DFT results

Calculations on an O atom (bonded to 1 Ga and 3 Zn; to 2 Ga and 2 Zn without the defect; 4.00 Å from the defect) at an O vacancy with one H 3.9 Å away (charge -1; as H on metal; the missing O was bonded to 3 Ga; the metals nearest to the vacant site are Ga at 1.3 Å, Ga at 1.5 Å, Zn at 1.8 Å, Zn at 3.2 Å and Zn at 3.3 Å) in amorphous Ga-Zn-O with Ga:Zn = 1:1 with HSE06 on r2SCAN geometries (remark: such values missed their lab check; a learned potential made the glass; metals trap two of the electrons; the sign means little, as η is near 1) yield a NQCC C_Q for ¹⁷O of -2.64 MHz.
Calculations on an O atom (bonded to 1 In and 2 Ga; 3.28 Å from the defect) at interstitial H (charge -1; as H on metal; nearest metals In at 1.9 Å, In at 2.3 Å, Ga at 3.0 Å, Ga at 3.1 Å and In at 3.2 Å) in amorphous In-Ga oxide (In:Ga = 2:1) with DFT-r2SCAN (remark: such values missed their lab check; a learned potential made the glass; usually not the lowest form at this charge) yield a NQCC C_Q for ¹⁷O of 5.93 MHz and a quadrupole asymmetry parameter η of 0.65.
Calculations on an O atom (bonded to 4 In at 2.04 to 2.31 Å) in amorphous In-Zn oxide (In:Zn = 2:1) (defect-free, quenched sample 5) with DFT-r2SCAN (remark: such values missed their lab check; a learned potential made the glass) yield a NQCC C_Q for ¹⁷O of -2.07 MHz and a quadrupole asymmetry parameter η of 0.51.
Calculations on an O atom (bonded to 1 In and 3 Ga; 2.75 Å from the defect) at an O vacancy (charge +2; the missing O was bonded to 1 In and 2 Ga; nearest metals In at 2.4 Å, Ga at 2.5 Å, Ga at 2.6 Å, Ga at 2.8 Å and Ga at 3.2 Å) in amorphous In-Ga oxide (In:Ga = 1:2) with DFT-r2SCAN (remark: such values missed their lab check; a learned potential made the glass; includes a lasting rearrangement of the glass) yield a NQCC C_Q for ¹⁷O of 3.79 MHz and a quadrupole asymmetry parameter η of 0.38.
With DFT-r2SCAN, we obtain for an O atom (bonded to 1 In, 1 Ga and 1 Zn at 1.81 to 2.18 Å) in amorphous In-Ga-Zn-O (In:Ga:Zn = 3:2:1) (defect-free, quenched sample 3) (remark: such values missed their lab check; a learned potential made the glass) a NQCC C_Q for ¹⁷O of 2.64 MHz and a quadrupole asymmetry parameter η of 0.48.
Calculations on an O atom (of a hydroxyl; neighbours Zn at 1.88 Å (which has 4 O), In at 2.11 Å (6 O); H at 0.980 Å; 0.98 Å from the defect) at interstitial H (charge -1; as a hydroxyl; nearest metals Zn at 2.3 Å, Ga at 2.5 Å, In at 2.7 Å, In at 3.0 Å and Ga at 3.1 Å) in amorphous In-Ga-Zn-O (In:Ga:Zn = 2:3:1) with HSE06 on r2SCAN geometries (remark: such values missed their lab check; a learned potential made the glass; it may ionize in a larger cell; metals trap two of the electrons, and in HSE06 such forms are almost never as stable as charge +1; includes a lasting rearrangement of the glass; the sign means little, as η is near 1) yield a NQCC C_Q for ¹⁷O of 5.68 MHz and a quadrupole asymmetry parameter η of 0.90.